Simulation summary

[HSEsol] GeC, 2D sheet, uniaxially strained by +1.6% along a shortest lattice vector: computed band gap Eg = 2.80 eV